Within GGA-PBEsol, Ba3SeO6 in #148 is found to have a long-wavelength refractive index (mean over directions) of 2.085 and a birefringence (extraordinary less ordinary index) of -0.018.

Within GGA-PBEsol, Ag3TaS3Se in #160 is found to have a long-wavelength refractive index (mean over directions) of 2.292 and a birefringence (extraordinary less ordinary index) of -0.031.

Within GGA-PBEsol, Sr3PCl3 in Pm-3m is found to have a long-wavelength refractive index (mean over directions) of 2.104 and a birefringence (extraordinary less ordinary index) of 0.000.

ordered Ga0.625Al0.375P in #160 was studied in GGA-PBEsol, where its long-wavelength refractive index (mean over directions) equals 3.117.

YGe2NbO8 in #119 was studied in GGA-PBEsol, where its long-wavelength refractive index (mean over directions) equals 2.199 and its birefringence (extraordinary less ordinary index) equals 0.150.

GaAl2N2P in #4 was studied in GGA-PBEsol, where its long-wavelength refractive index (mean over directions) equals 2.675.

Within GGA-PBEsol, MgZn2Se3 in P-4m2 is found to have a long-wavelength refractive index (mean over directions) of 2.528.

ordered Mg0.5Zn0.5Se in #122 was studied in GGA-PBEsol, where its long-wavelength refractive index (mean over directions) equals 2.421.

Within GGA-PBEsol, Cu2MgSiS4 in #121 is found to have a long-wavelength refractive index (mean over directions) of 2.617.

KCu3S2 in #164 was studied in GGA-PBEsol, where its long-wavelength refractive index (mean over directions) equals 2.442.

Within GGA-PBEsol, GaAl2As3 in C2221 is found to have a long-wavelength refractive index (mean over directions) of 3.277.

Within GGA-PBEsol, BeMgSe2 in I-42d is found to have a long-wavelength refractive index (mean over directions) of 2.355 and a birefringence (extraordinary less ordinary index) of -0.012.